Calculated properties

1. splitting of the Si–O linkage of Si(NH$_{2}$)$_{3}$-OSiH$_{3}$ (a molecular model of silicon oxynitride) by H$_{3}$PO$_{4}$ acting with the H$_{3}$O⁺ cation in aqueous media, 3 additional explicit water molecules, 1 M preassociated etchant, associative pathway: LC-ωPBE-D3(BJ)/SMD//B3LYP-D4 (remark: this method missed its lab check; the change with temperature is unreliable; probably overstates the barrier, as another protonated group would leave first) decadic logarithm of the Eyring–Polanyi rate per bond in s⁻¹ at 80 °C with the pre-formed etchant complex at 1 mol dm⁻³ 1.5, decadic logarithm of the Eyring–Polanyi rate per bond in s⁻¹ at 160 °C with the pre-formed etchant complex at 1 mol dm⁻³ 3.6
2. zinc-blende gallium monoarsenide (F-43m), Sn–vacancy complex (Sn$_\text{Ga}$–V$_\text{Ga}$), charge -1, spin 1/2, about C1 symmetry, nucleus: As with 4 Ga at 2.45 to 2.48 Å, 4.07 Å from the atom with the most spin, the lower in isotropic coupling's size of 2 such: HSE (remark: probably depends on the cell's size; sensitive to the k-mesh; rough, as it's sensitive to the k-mesh) ⁷⁵As nuclear quadrupole coupling constant 9.99 MHz, electric field gradient asymmetry parameter 0.42
3. reaction SiH$_{2}$I$_{2}$* → SiHI$_{2}$* + H* on Ni-terminated δ-Ni$_{2}$Si(100) (axes b < a < c) precovered with 2.9 PF$_{3}$ per nm², surface cell area 1.05 nm²: harmonic transition-state theory on optB88-vdW//rev-vdW-DF2 (remark: the same calculation in rev-vdW-DF2 missed its lab check on clean surfaces' barriers; the layer rearranges into a higher form than its reference, and a lower one may exist; a pose with a barely broken bond is lower; an adsorbate has partly split; an adsorbed state may be short-lived; it may split as it lands) log10 of the rate constant of the forward reaction in s⁻¹ at 200 °C 12.6, log10 of the rate constant of the forward reaction in s⁻¹ at 300 °C 12.7, log10 of the rate constant of the forward reaction in s⁻¹ at 400 °C 12.8
4. polar Pca2₁ phase of Hf$_{0.5}$Zr$_{0.5}$O$_{2}$ with 6.25 cat.% Al and H on 3.12% of anion sites, relaxed lattice parameters and positions (zero stress), one Hf$_{15}$Zr$_{15}$Al$_{2}$O$_{62}$H$_{2}$ SQS, no configurational averaging: DFT-LDA ⟨ε^S⟩, static relative permittivity 23.3, static dielectric tensor component ε$_{11}$ at fixed strain, with 1 along the long axis a 19.7, static relative permittivity ε$_{r}$ along the b axis at constant strain 24.8, static dielectric constant parallel to the polarization axis c at constant strain 25.5
5. monoclinic HfO2 (P21/c), Ba on Hf's site next to Ta on Hf's site, net spin 1 μB at charge +2 and 0 μB at charge +1: HSE configuration coordinate displacement ΔQ for the +2/+1 transition 3.54 amu^½ Å, largest shift in atomic position between the relaxed +2 and +1 charge states 0.21 angstrom
6. Si$_{2}$CN$_{4}$ (silicon carbodiimide nitride) (Aea2), substitutional Pb on the C site (Pb$_\text{C}$): r2SCAN with HSE06 band edges (remark: spin-orbit coupling matters here, and is left out; a charge may not be stable; an unsure finite-size correction; the carriers may be the host's own; the host's gap may be too narrow) trap level E$_{t}$ − E$_{v}$ (-2/-3) 5.68 eV, trap depth E$_{c}$ − E$_{t}$ (-2/-3) 0.09 eV
7. HfZrO$_{4}$ (hafnium zirconate) (Pc), C–Sr complex (C$_\text{O}$–Sr$_\text{Hf}$), polar orthorhombic phase, Hf and Zr in alternate (001) planes, charge -2, at a 4-fold site of O, C1 symmetry, local vibrational mode: the only one, an asymmetric Zr-C-Hf stretch: HSE06 at r2SCAN's lattice (remark: its lab check passed, but had no case like this) vibrational frequency in the harmonic approximation 887 cm-1
8. a free-standing (100) film of 6 cation layers cut from polar orthorhombic (Pca21) ZrO2, polar axis c, with 1 × (O replaced by 2 F) on each face per 26 Å² cell: r2SCAN+rVV10 (remark: not checked against measurements; the bare film is only metastable) substitution energy per O replaced with 2 F, relative to the clean slab, with HF as reactant and H$_{2}$O as by-product (negative if exothermic) -2.725 eV, change in ionization potential relative to the bare film (from the bulk VBM, averaged over both surfaces) 0.41 eV
9. bixbyite dysprosium oxide, Co atom occupying a Dy lattice site, on the 8a site with 6 O neighbours at a mean 2.28 Å: DD-RSH-CAM (remark: less sure for a partly filled d or f shell; the host's gap may be too wide; this method missed its lab check) acceptor ionization energy (0/-1) 3.10 eV, trap depth E$_{c}$ − E$_{t}$ (0/-1) 3.62 eV
10. CH$_{2}$CHCH$_{2}$-precovered Rh(211) (2.8 CH$_{2}$CHCH$_{2}$ per nm²) with adsorbed NH$_{2}$NH, surface cell area 1.07 nm²: rev-vdW-DF2 (remark: the layer rearranges into a higher form than its reference, and a lower one may exist) q$_{ads}$ (Bader) -0.22 e, work function shift upon adsorption -0.54 eV, largest harmonic frequency of the adsorbed species 3350 cm-1
11. extra Ir atom in organosilicate glass (SiCOH), CH$_{2}$ bridge fraction 25%, electron chemical potential at midgap: DD-PBE0 on r2SCAN geometries (remark: not checked against measurements; the glass is a bond-switching model; this method may prefer other sites) q of the most stable charge state 0.00 e
12. hexagonal La2O3 (P-3m1), Cu on La's site, charge +1, spin 1/2, about C1 symmetry, nucleus: La with 7 O at 2.29 to 2.70 Å, 2.68 Å from the atom with the most spin: HSE (remark: a lower, rearranged state exists; the isotropic part lacks core polarization) lanthanum-139 principal hyperfine constant closest to zero -38.3 MHz, intermediate-magnitude principal value of the HFC tensor A(¹³⁹La) -38.4 MHz, ¹³⁹La A-tensor principal component (largest in magnitude) 44.0 MHz
13. bare tetragonal SrTiO3(001), TiO2-ended, ordered monolayer of the thiol C12H26S (R-SH → RS* + H*, R = dodecyl, H* on a surface anion), packing density 3.3 molecules/nm², 1 per supercell: optB88-vdW on rev-vdW-DF2 geometries (remark: this kind of calculation missed its lab check; such changes were mostly too negative) coating-induced vacuum level shift without band bending 0.21 eV
14. zinc-blende gallium monophosphide (F-43m), Si–Te complex (Si$_\text{Ga}$–Te$_\text{P}$), charge 0, C3v symmetry, local vibrational mode: the 2nd highest of 3, mostly of atoms other than the defect's Si, 2-fold degenerate, in a phonon gap: PBEsol at r2SCAN's lattice (remark: its lab check passed, but had no case like this) ω$_{harm}$ (64-site cell, 1 k-point) 310 cm-1
15. diamond cubic elemental silicon, Ga–Pt complex (Ga$_\text{Si}$–Pt$_\text{Si}$), ground-state configuration in each charge state: r²SCAN trap level E$_{t}$ − E$_{v}$ (+1/0) 0.31 eV, pressure coefficient of the (+1/0) charge transition level with respect to the valence band edge 1 meV/GPa, pressure coefficient of E$_{C}$ − ε(+1/0) -18 meV/GPa
16. a-In–Ga–Zn–O with cation ratio In:Ga:Zn = 2:1:1, O atom (bonded to 2 In and 2 Zn; 3.98 Å from the defect) at interstitial H (charge -1; as a hydroxyl; nearest metals Ga at 2.4 Å, In at 2.5 Å, Ga at 2.7 Å, Zn at 2.7 Å and In at 2.7 Å): r²SCAN (remark: such values missed their lab check; a learned potential made the glass; metals trap two of the electrons, and in HSE06 such forms are almost never as stable as charge +1; includes a lasting rearrangement of the glass) ¹⁷O quadrupole coupling constant (C_Q) -1.90 MHz, quadrupolar asymmetry parameter η$_{Q}$ 0.71